{"formula": "Nb3W2Mo4", "sg": "P-3m1, #164", "xc": "MACE-MPA-0 (machine-learned potential)", "elastic constant C44 [GPa]": 145.2, "Poisson's ratio (Hill average)": 0.341, "longitudinal speed of sound in a polycrystal [km/s]": 6.264, "transverse speed of sound in a polycrystal [km/s]": 3.080, "elastic Debye temperature [K]": 404.1}
{"formula": "Au2Ga", "sg": "Fm-3m, #225", "xc": "r²SCAN", "elastic constant C44 [GPa]": 16.40, "Poisson's ratio (Hill average)": 0.457, "longitudinal speed of sound in a polycrystal [km/s]": 3.037, "transverse speed of sound in a polycrystal [km/s]": 0.858, "elastic Debye temperature [K]": 109.6}